DFT results

YAuTe2 (Amm2) / r2SCAN + SOC (remark: The undoped crystal's own electrons and holes change the coefficient by 10 μV/K or more up to 10²¹ per cm³ at 300 K, up to 10²¹ at 600 K and up to 10²¹ at 900 K, and the second set's often at heavier doping and lower temperature too. Those values, of which some even have their sign reversed, hang on the overlap, and on giving electrons and holes the same relaxation time. r2SCAN can close a real gap. HSE06 gives these bands no gap) / intrinsic carrier density at 300 K 3.4e+21 cm⁻³ / intrinsic carrier density at 600 K 3.4e+21 cm⁻³ / intrinsic carrier density at 900 K 3.4e+21 cm⁻³